Simulation summary

r²SCAN+D3(BJ) predicts that the Sr2PH(11-20) surface (#156) (8.8 Å film) has an electron affinity χ of 1.73 eV.

DFT (PBEsol) gives the (001) surface of theta-Al2O3 (C2/m) (21.9 Å film) an electron affinity χ of 3.76 eV. Measurements on Al2O3 (phase not stated) find an electron affinity of 1.92 eV.

SCAN predicts that a freestanding sheet of InGaSeTe (remark: doubtful) has an electron affinity χ of 4.53 eV.

HSE06@PBE gives the AgLiCl2(10-10) surface (#166) (6.5 Å film) an electron affinity χ of 4.26 eV.

DFT (PBEsol) predicts that the yttrium scandate(11-20) surface (#161) (11.1 Å film) has an electron affinity χ of 2.22 eV.

HSE06@PBE gives the rutile-type silica(110) surface (12.0 Å film) an electron affinity χ of 3.46 eV. Experimentally, SiO2 (phase not stated) has an electron affinity of 0.9 eV.

DFT-LDA predicts that the (100) face of lautite (CuAsS) (#62) (5.6 Å film) has an electron affinity χ of 4.41 eV.

PBE+D3(BJ) predicts that a sheet of PtAsBr (P3m1) (3 layers) (remark: doubtful: the smearing may have much effect on the result) has an electron affinity χ of 5.27 eV.

DFT (PBE) gives a sheet of PtS2 (P-3m1) (1 layer) an electron affinity χ of 4.54 eV.

DFT (PBEsol) predicts that the wurtzite aluminum phosphide(10-10) surface (#186) (13.4 Å film) has an electron affinity χ of 4.00 eV.

DFT (PBEsol) predicts that the ilmenite cadmium metastannate(0001) surface (#148) (15.0 Å film) has an electron affinity χ of 4.97 eV.

HSE06@PBE gives the (100) surface of GaAl4As5 (Imm2) (8.1 Å film) (remark: doubtful: the k-points may have missed a band edge, or a crossing of bands) an electron affinity χ of 3.84 eV.

PBE+D3(BJ) gives the (11-20) surface of MgZnSe2 (P3m1) (8.3 Å film) an electron affinity χ of 3.73 eV.

HSE06@PBE gives a neutral selenium vacancy (6-fold site) in a sheet of yttrium(III) selenide (35-atom cell) an electron affinity χ of 4.16 eV.

vdW-DF-cx predicts that a freestanding sheet of GeBi2Te4 (#166) (2 layers) has an electron affinity χ of 4.24 eV.

DFT-LDA predicts that a freestanding sheet of ordered W0.5Mo0.5Se2 (#51) (1 layer) has an electron affinity χ of 3.73 eV.